{"compound": "Nb3Mn5Co3Zn", "space_group": "P3m1, No. 156", "system": "[0001] axis strained by +1.5%, remaining dimensions unchanged", "method": "PBEsol", "magnetic moment [μB/atom]": 0.1}